Simulation summary

HSE06 hybrid DFT predicts that tungsten on the zinc site with added hydrogen near the interface of a-Al2O3 on a-InGaZn4O7 (0.0 Å from interface 1 on the amorphous Al2O3 side) (remark: one site in one model; the passivant doesn't stay bonded at the defect; its depth differs with its charge) has a net spin moment of the cell at charge +5 of 0.00 μ_B.
r²SCAN with half a core hole gives an O atom (neighbours Zn at 2.08 Å (which has 4 O), In at 2.18 Å (5 O), In at 2.20 Å (6 O), In at 2.35 Å (6 O)) in amorphous In-Zn oxide (In:Zn = 5:1) (defect-free, quenched sample 2, 1 eV broadening, energy scale calibrated to ZnO's measured peak) (remark: such values missed their lab check; a learned potential made the glass) an O K-edge XANES onset energy at σ = 0.25 Mb of 530.85 eV, a centre of gravity of the oxygen K-edge X-ray absorption spectrum over 528–548 eV of 538.27 eV, an O K-edge XAS peak position (1st of 2 peaks) of 532.9 eV and an O K-edge NEXAFS peak energy (2nd peak out of 2) of 537.9 eV.